| Formula | System | Functional | Remark | Slab deformation energy [eV] | Adsorbate contribution to the deformation energy [eV] | ΔE_int of the deformed adsorbate and slab [eV] | Nonlocal dispersion component of E_ads [eV] | Adsorption ΔZPE [eV] | top harmonic vibrational wavenumber of the adsorbate [cm^-1] |
|---|---|---|---|---|---|---|---|---|---|
| N2/aminated m-HfO2(001) (3.8 μ-NH2 and 3.8 μ-OH per nm²) | not dissociated, surface concentration 0.95E14 cm-2 | r²SCAN+rVV10 | the surface is metastable, as it has a lower form | 0.03 | 0.00 | -0.28 | -0.14 | 0.04 | 2416 |